Calculated properties

Within r2SCAN, a Ga atom (bonded to 4 O; 3.05 Å from the defect) at an O vacancy holding one H (charge +1; as H on metal; the missing O was bonded to 2 Ga and 1 Zn; nearest metals Zn at 2.0 Å, Ga at 2.5 Å, Ga at 3.3 Å, In at 3.6 Å and In at 3.7 Å) in InGaZnO₄ (amorphous, low density, 4.75 g/cm³) (remark: not checked against measurements; a learned potential made the glass; includes a lasting rearrangement of the glass; without the cell's charged background, about 0.2 eV higher per unit of positive charge; with the core hole its sign may differ) is found to have a Ga 1s binding energy shift in the initial-state approximation, relative to the Ga mean in the pristine film of 0.03 eV and an initial-state Ga 1s core-level binding energy shift relative to the same atom in the defect-free structure of -0.35 eV.
A Ga atom (bonded to 5 O; 3.75 Å from the defect) at interstitial H (charge +1; as a hydroxyl; nearest metals Ga at 2.4 Å, Ga at 2.5 Å, Ga at 2.7 Å, Ga at 3.1 Å and Ga at 3.3 Å) in amorphous Ga₂O₃ (a-Ga₂O₃) was studied in r2SCAN (remark: not checked against measurements; a learned potential made the glass; includes a lasting rearrangement of the glass; without the cell's charged background, about 0.2 eV higher per unit of positive charge; with the core hole its sign may differ), where its Ga 1s binding energy shift in the initial-state approximation, relative to the Ga mean in the pristine film equals -0.55 eV and its initial-state Ga 1s core-level binding energy shift relative to the same atom in the defect-free structure equals -0.08 eV.